Computed values

Formula  Space group  Case  Theory  Remark  Result
(100)-oriented tetragonal RuRh4Pt4 surface  I4/mmm, No. 139  16.3 Å slab  r2SCAN  -  mean distance to the nearest neighbour 2.634 Å; distance between the film's outermost nuclei 14.84 Å; shortest distance between two atoms 2.558 Å
(11-20)-oriented rhombohedral Ba2AuP surface  R3m, No. 160  4.6 Å slab  PBEsol  -  ionization potential 3.06 eV
orthorhombic Pd8GaGe2  Immm, No. 71  -  r²SCAN+SOC  -  computed band gap 0.00 eV
(001)-oriented orthorhombic Ti2VGe6 surface  C222, No. 21  6.7 Å slab  PBEsol  -  work function 4.07 eV
(110)-oriented tetragonal Pt2Pd surface  I4/mmm, No. 139  9.8 Å slab  r²SCAN+D3(BJ)-ATM  -  density of states within about 0.2 eV of the Fermi level 1.637 states/eV per atom
tetragonal ordered FeS0.5Se0.5  P4mm, No. 99  neutral vacant Se site, pure-element reservoirs, 32-atom supercell  rVV10  doubtful  defect formation energy 2.97 eV
rhombohedral ordered Sc0.4Ga0.2Al0.4N  R3m, No. 160  neutral vacant Sc site (site 2 of 2), periodic cell with 40 atoms  LDA  doubtful  net spin moment of the cell 0.916 μB
cubic HfNbMnCo  F-43m, No. 216  neutral interstitial O atom, periodic cell with 32 atoms  r2SCAN  -  density of states within about 0.4 eV of the Fermi level 0.514 states/eV per atom; spin polarisation near the Fermi level 44.05 %; net spin moment of the cell 9.065 μB; largest spin moment on one atom 1.350 μB